First-principles data

1. MoO2Cl2 adsorbed on bare Si(111), with adatoms and rest atoms (2×2), coverage 0.65 per nm², intact: RPBE-D3//r²SCAN+rVV10 (remark: the same calculation in r2SCAN+rVV10 missed its lab check; not fully relaxed; at best metastable, as a reacted form is lower in r2SCAN+rVV10) ΔE_ads (negative means binding) -2.06 eV
2. amorphous InGaO_x (In/Ga = 1/5), Ga atom (neighbours O at 1.87, 1.90, 2.00 and 2.12 Å; H at 1.57 Å; nearest metal Ga at 3.00 Å; 1.57 Å from the defect) at interstitial H (charge -1; as H on metal; nearest metals Ga at 1.6 Å, Ga at 2.3 Å, Ga at 2.4 Å, Ga at 2.8 Å and Ga at 3.0 Å): LAK on r²SCAN geometries (remark: such values missed their lab check; a learned potential made the glass; usually not the lowest form at this charge) nuclear quadrupole coupling constant C_Q of ⁷¹Ga -27.6 MHz, EFG asymmetry parameter η 0.38
3. tetragonal (P42/nmc) HfO2 co-doped with 3.12 at.% Sr and 6.25 at.% Ta (cation basis), cell and ions relaxed to zero stress, single Hf29Ta2SrO64 SQS cell: HSE06 hybrid DFT (remark: not checked against measurements; the tetragonal cell is distorted, and is tetragonal only on average) calculated VBM–CBM gap (counting any defect levels) 5.48 eV
4. unsupported (001) nanosheet comprising 6 cationic layers of antipolar Pbca-ZrO2, indices referred to a 10.1 × 5.3 × 5.1 Å cell, clean surfaces, 1 Sr substituting for Zr and 1 O vacancy per 53 Å² surface cell, dopants in the top cation layer: one-shot HSE06 on r²SCAN+rVV10 orbitals and geometries (remark: not checked against measurements) E_sol (from rock-salt SrO, releasing m-ZrO2) -1.140 eV per Sr
5. amorphous In-Ga-Zn oxide (In:Ga:Zn = 1:3:6), In atom (bonded to 6 O; 3.80 Å from the defect) at an O vacancy (charge 0; the missing O was bonded to 2 Ga and 1 Zn; nearest metals Ga at 1.0 Å, Ga at 2.0 Å, Zn at 2.4 Å, Zn at 3.1 Å and Zn at 3.6 Å): HSE06 on r²SCAN geometries (remark: such values missed their lab check, which had only other elements; a learned potential made the glass) ¹¹⁵In quadrupolar coupling constant C_Q 233 MHz
6. 6-layer stack of BN in Ab Ca Ab Bc Ab Bc stacking, registry given bottom first, anions in caps: DFT-LDA (remark: not checked against measurements) ΔV (electrostatic potential averaged over atomic sites, layer 2 − layer 1, counted from the bottom) -126.4 mV, ΔV (electrostatic potential averaged over atomic sites, layer 3 − layer 2, counted from the bottom) 142.6 mV, ΔV (electrostatic potential averaged over atomic sites, layer 4 − layer 3, counted from the bottom) 141.6 mV, ΔV (electrostatic potential averaged over atomic sites, layer 5 − layer 4, counted from the bottom) -136.6 mV, ΔV (electrostatic potential averaged over atomic sites, layer 6 − layer 5, counted from the bottom) 126.2 mV
7. bare Mo(110) surface, N atom (bonded to H and 2 C, and to Mo of the surface) of intact adsorbed HNEtMe, surface concentration Γ = 0.89 nm⁻²: RPBE ΔSCF on r²SCAN+rVV10 geometries (remark: its lab check passed, but had no case like this) N 1s binding energy (referenced to the Fermi level, calibrated to one measured line) 399.91 eV
8. germanium-I, N(Ge)-In(Ge), C_3v configuration in the 0 charge state, lattice constants fixed at measured values: HSE06 hybrid DFT average distance between the defect N and its 3 neighbouring Ge atoms in a supercell of 64 lattice sites sampled at a single k-point 2.058 Å
9. amorphous Ga-Zn oxide (Ga:Zn = 2:1), O atom (bonded to 2 Ga and 1 Zn; 2.55 Å from the defect) at an O vacancy (charge +2; the missing O was bonded to 3 Ga and 1 Zn; nearest metals Ga at 2.4 Å, Ga at 2.4 Å, Ga at 2.5 Å, Zn at 2.7 Å and Zn at 3.0 Å): r2SCAN meta-GGA (remark: such values missed their lab check; a learned potential made the glass; includes a lasting rearrangement of the glass; the sign means little, as η is near 1) ¹⁷O quadrupolar coupling constant C_Q -5.67 MHz, EFG asymmetry parameter η 0.93
10. sphalerite-structure AlN:(Li,P) with 16.7 at.% Li and 16.7 at.% P relative to all cations, cell and ions relaxed to zero stress, single Al32Li8P8N48 SQS cell: GGA-PBEsol (remark: not checked against measurements) a 4.338 Å
11. gaseous TiBrCl3: ωB97X-D3(BJ) dipole moment 0.17 D
12. gas-phase protolysis Pt(CH3)2(cod) + (CH3)3CNH2 → Pt((CH3)3CNH)(CH3)(cod) + CH4, cod: 1,5-cyclooctadiene: PBE0-D3(BJ)//ωB97X-D3(BJ) (remark: the same calculation in ωB97M-V missed its lab check on transition metals' reaction enthalpies) enthalpy of reaction at 298 K -3.3 kJ mol⁻¹
13. the gas-phase addition Mo((CH3)3CN)2Cl2 + BCl3 → Mo(BCl2NC(CH3)3)((CH3)3CN)Cl3: ωB97X-D3(BJ) entropy of reaction at 298 K and 1 bar -188.4 J/(mol K), ΣZPE(products) − ΣZPE(reactants) 7.0 kJ mol⁻¹
14. single Zn adatom on 4H-SiC(0001) with one H bonded to each top Si atom: rev-vdW-DF2 (remark: the same calculation in r2SCAN+rVV10 missed its lab check on barriers; a barrier under about 0.01 eV isn't resolved) adatom migration barrier for hopping in the most favorable direction 0.001 eV
15. clean (110) face of InAs, reaction GaCl3(g) → GaCl2* + Cl* (dissociative adsorption; GaCl2 goes to the As atom and Cl to the In atom) at two bonded surface atoms (bare In and bare As), 1.57 nm² slab cell: ωB97M-V//r²SCAN+rVV10 (remark: r2SCAN+rVV10 missed its lab check on barriers) surface reaction barrier from the adsorbed reactant, E_act 0.81 eV, energy of the transition state above the separated reactants -1.51 eV, reverse barrier 0.34 eV
16. gaseous Ni(OH)(dmamp), name: (1-dimethylamino-2-methyl-2-propoxo)(hydroxo)nickel: ωB97M-V without VV10//ωB97X-D3(BJ) (remark: not checked against measurements) orientationally averaged static electronic polarizability 17.2 Å³